DFT results

## potassium zinc scandium telluride KZnScTe3 in Cmcm, No. 63, (041) slab
DFT-r2SCAN results
remark: perhaps lowered by a distortion
surface energy: 0.30 J/m2

## Na2Y2O(BO3)2 in P21/c, No. 14, (101) slab
DFT-r2SCAN results
surface energy: 0.99 J/m2

## magnesium mercury telluride Mg3HgTe4 in I-42m, No. 121, (110) slab
DFT-r2SCAN results
surface energy: 0.32 J/m2

## barium palladium sulfide BaPd2S4 in P21/m, No. 11, (001) slab
r²SCAN+rVV10 results
surface energy: 0.78 J/m2

## trechmannite (AgAsS2), (10-11) slab
r²SCAN+rVV10 results
surface energy: 0.33 J/m2

## Mn-Zn compound MnZn8 in I4/mmm, No. 139, (301) slab
DFT-r2SCAN results
surface energy: 0.72 J/m2

## barium bismuth niobium oxide Ba10Bi7Nb3O30 in P-1, No. 2, (211) slab
r²SCAN+rVV10 results
surface energy: 0.74 J/m2

## mercury cadmium sulfide Hg2CdS3 in Cc, No. 9, (13-3) slab
DFT-r2SCAN results
surface energy: 0.32 J/m2

## strontium calcium titanium oxide SrCaTi2O6 in Cmcm, No. 63, (101) slab
r²SCAN+rVV10 results
surface energy: 1.31 J/m2

## Mo3Pd2N in P4132, (110) surface
DFT-r2SCAN results
surface energy: 2.57 J/m2

## La-Hg compound La5Hg2 in C2/c, No. 15, (011) slab
DFT-r2SCAN results
surface energy: 0.84 J/m2

## Zr-Ir-Bi compound ZrIrBi in F-43m, No. 216, (110) slab
DFT-r2SCAN results
surface energy: 1.50 J/m2

## yttrium oxyselenide (Y2O2Se) in I4/mmm, No. 139, (001) slab
r²SCAN+rVV10 results
remark: may be polar
surface energy: 2.34 J/m2

## strontium lanthanum oxide SrLa2O4 in Pnma, No. 62, (100) slab
DFT-r2SCAN results
surface energy: 0.83 J/m2

## TaNiAl in Amm2, (100) surface
DFT-r2SCAN results
surface energy: 2.30 J/m2

## CaNi2Ge2 in I4/mmm, (102) surface, no spin
r²SCAN+rVV10 results
surface energy: 1.40 J/m2

## lithium manganese oxide LiMn3O6 in C2/c, No. 15, (010) slab
DFT-r2SCAN results
surface energy: 0.86 J/m2

## W-Mo compound W3Mo4 in I4/mmm, No. 139, (107) slab
DFT-r2SCAN results
surface energy: 3.25 J/m2

## Sc11Ru4 in Fm-3m, (111) surface
DFT-r2SCAN results
surface energy: 1.43 J/m2

## Fe-Ir compound Fe5Ir in Cmmm, No. 65, (010) slab
DFT-r2SCAN results
surface energy: 2.57 J/m2

## neodymium hafnium nitride NdHf2N3 in P-3m1, No. 164, (10-12) slab
DFT-r2SCAN results
surface energy: 1.46 J/m2

## scandium titanium oxide Sc3TiO6 in R-3, No. 148, (11-23) slab
DFT-r2SCAN results
remark: may be polar
surface energy: 1.38 J/m2

## cesium lanthanum cadmium telluride CsLaCdTe3 in Cmcm, No. 63, (010) slab
r²SCAN+rVV10 results
surface energy: 0.27 J/m2

## Y-Ni compound YNi3 in R-3m, No. 166, (10-11) slab
DFT-r2SCAN results
surface energy: 1.85 J/m2

## Ta4CN in P-3m1, No. 164, (01-11) slab
DFT-r2SCAN results
surface energy: 2.67 J/m2

## manganese fluoride Mn7F16 in R-3, No. 148, (10-11) slab
DFT-r2SCAN results
surface energy: 0.51 J/m2

## Cu2ZnGeTe2S2 in P1, No. 1, (101) slab
DFT-r2SCAN results
surface energy: 0.43 J/m2

## vanadium carbide V5C2 in C2/m, No. 12, (131) slab
DFT-r2SCAN results
surface energy: 3.00 J/m2

## Ta-Co compound Ta2Co in I4/mcm, No. 140, (310) slab, nonmagnetic calculation
DFT-r2SCAN results
surface energy: 3.03 J/m2

## Re-Fe compound Re3Fe13 in Amm2, No. 38, (010) slab
DFT-r2SCAN results
surface energy: 2.74 J/m2

## Na3VO4 in Pmn21, (230) surface
DFT-r2SCAN results
surface energy: 0.43 J/m2

## orthorhombic lutetium nickelate, (111) slab
DFT-r2SCAN results
surface energy: 1.52 J/m2